crystal, symmetry, system, method, remark, result
La2Ru3RhSi2P2, C2, -, r²SCAN, -, mean separation ⟨d⟩ between ruthenium and its 4 closest neighbors 2.361 Å; mean separation ⟨d⟩ between rhodium and its 4 closest neighbors 2.395 Å
ordered Mg0.5Cd0.5Te, Pmn2_1, "(100) face, 11.4 Å thick film", vdW-DF-cx, -, CBM depth below vacuum 3.72 eV
ordered Mg0.5Zn0.5Se0.75Te0.25, Cm, "neutral Te vacancy, supercell of 32 atoms", HSE, -, theoretical largest eigenvalue gap in the neighborhood of the Fermi level 2.425 eV; theoretical ε(lowest unoccupied) − ε(highest occupied) 2.425 eV
SnHgS2, P-3m1, "(10-10) surface, 12.6 Å film", SOGGA, -, E_vac − E_VBM 5.36 eV
Zn5MgSe4Te2, P31m, -, GGA-PBEsol, -, B_0 56 GPa
Pd12Hf3Mg, P4/mmm, "Co replacing Pd (site 1 of 5), on 1 of 24 sublattice sites", GGA-PBEsol, -, ΔE_sub 1.27 eV
BeRbCl3, C2/m, "Ba replacing Rb, on 1 of 6 sublattice sites", evGW0@r2SCAN, -, theoretical largest eigenvalue gap in the neighborhood of the Fermi level 6.472 eV; theoretical ε(lowest unoccupied) − ε(highest occupied) 1.403 eV
Si11C, P-4m2, "Ge replacing Si (site 4 of 6), on 1 of 44 sublattice sites", rev-vdW-DF2, doubtful: it includes the strain energy of another functional's geometry, ΔE_sub 0.15 eV
SnCu2Cl6, -, two-dimensional crystal, HSE12s, -, CBM depth below vacuum 4.84 eV
Mo5Nb3, Im-3m, -, r²SCAN, -, formation enthalpy -0.12 eV atom⁻¹
Hf6BGe2, P31m, -, DFT-LDA, -, DOS near E_F (about ±0.4 eV) 0.714 states/eV per atom
InGaSSe, C2/m, "Ge substituting for Ga, 1 in 6", r2SCAN+D3(BJ), -, lattice parameter a 10.97 Å; b-axis length 3.850 Å; lattice constant c 9.756 Å; mean distance between the dopant and its 4 nearest neighbours 2.542 Å; change in cell volume per atom -0.950 %
Pd4HfSc3, R-3m, "W replacing Hf, on 1 of 4 sublattice sites", HSE, -, DOS near E_F (about ±0.4 eV) 0.554 states/eV per atom
CdAlMo8Ge2C4, Imm2, -, r2SCAN+rVV10, -, DOS near E_F (about ±0.4 eV) 0.513 states/eV per atom
GeSiC, Cm, -, r²SCAN, -, formation enthalpy 0.37 eV atom⁻¹
SrAuZn2Sn, I4mm, "(100) surface, 8.9 Å film", r²SCAN, -, γ_surf 0.85 J/m2
Bi2RuLiO6, P2_1/c, "neutral Li vacancy, vs. pure elements, 40 atoms/cell", r2SCAN+D3(BJ)-ATM, not the ground state, formation energy 3.95 eV
Ir2Nb, I4_1/amd, "(001) face, 6.0 Å thick film", v2-sregTM, -, DOS near E_F (about ±0.2 eV) 1.075 states/eV per atom
TiSnS4, Pnc2, -, r²SCAN, -, DOS near E_F (about ±0.4 eV) 0.139 states/eV per atom
Ti7Cu3Al4, P4mm, "Sn substituting for Al (site 2 of 4), 12.5% Sn", r²SCAN, -, lattice parameter a 2.824 Å; lattice constant c 26.99 Å; mean distance between the dopant and its 12 nearest neighbours 2.892 Å; change in cell volume per atom 1.421 %
PtRhRuNb, Pmmm, "neutral Ru vacancy, vs. pure elements, 32 atoms/cell", GGA-PBEsol, -, formation energy 2.00 eV
Ni3Fe4, R3m, "(11-20) face, 3.7 Å thick film", r²SCAN, -, electron work function 3.99 eV
Ru6TiSi5, Cmmm, -, HSE, doubtful: it includes the strain energy of another functional's geometry, formation enthalpy -0.93 eV atom⁻¹
TaTl2RbSe4, I-42m, -, HSE, -, median energy of optical transitions 5.271 eV